DFT results

DFT-PBEsol predicts that Ba2Sr2RhAu (P-4m2) has a volume per atom of 35.4 Å^3/atom.
rVV10 predicts that a 2D slab of Li2OsCl6 (R-3) (2 layers) has a workfunction of 6.29 eV.
HSE12 gives Mn2Ag2AsS6 (C2/m) (remark: not the ground state) a largest atomic spin magnetic moment of 3.604 μ_B.
PET-OMat-S (machine-learned potential) predicts that SrFe2O6 (P-31m) has a bulk modulus B of 94 GPa.
DFT (r2SCAN) gives a (11-20)-oriented ordered Hg0.5Zn0.5Se0.25Te0.75 surface (P3m1) (8.7 Å film) an ionization energy of 5.53 eV.
DFT-PBEsol predicts that a (001)-oriented slab of CaCo4Sn6 (about 9 Å thick (on the ordered crystal's own axes), with Pb for the outermost Sn) has a ⟨dNN⟩ of 2.588 Å, a thickness between the outermost atoms of 9.123 Å and a nearest-neighbour distance from a substitution site to the rest of the slab of 2.711 Å.
r2SCAN+SOC gives a (010)-oriented PdTeSe surface (P21/m) (7.8 Å film) an electronic DOS in a window of about ±0.2 eV centered on the Fermi energy of 0.521 states/eV per atom.
DFT (r2SCAN) predicts that V_Cu⁰ in RhCu (P4/nmm) (32-atom cell) has an electronic DOS in a window of about ±0.4 eV centered on the Fermi energy of 0.978 states/eV per atom.